{"compound": "SrNi5As3", "space_group": "Cmcm", "method": "r2SCAN meta-GGA", "rigidity modulus [GPa]": 57, "elastic modulus [GPa]": 149}
{"compound": "Cu4Si4Zr3", "space_group": "Immm", "method": "r2SCAN meta-GGA", "rigidity modulus [GPa]": 93, "elastic modulus [GPa]": 233}